First-principles data

Within HSE06+D3, Ag2CdGeTe3Se (Cm) is found to have a calculated minimum direct energy gap of 0.74 eV, a calculated band gap including spin-orbit coupling of 0.57 eV, a density of 6.15 g/cc and a formation energy with respect to competing phases of 47 meV atom⁻¹.
Within r²SCAN, the (031) surface of Ti5Ge4 (Pnma) is found to have a work function of 4.2 eV.
A neutral N vacancy (VN) in Ti2SiN (P6_3/mmc) was studied in r²SCAN, where its vacancy-induced Δμ_tot equals 0.00 Bohr magnetons.
Within r2SCAN+rVV10, ordered Bi2Te1.5S1.5 (R-3m) is found to have a modulus of rigidity of 19 GPa and a modulus of elasticity in tension of 48 GPa.